{"compound": "Ni4PtCo2", "space_group": "Imm2, no. 44", "method": "MACE-MPA-0 (machine-learned potential)", "lowest optical phonon at the zone centre (negative if imaginary) [cm⁻¹]": 75.84}
{"compound": "AgCuSn", "space_group": "F-43m", "method": "PET-MAD-S 1.6 (machine-learned potential)", "lowest optical phonon at the zone centre (negative if imaginary) [cm⁻¹]": 114.1}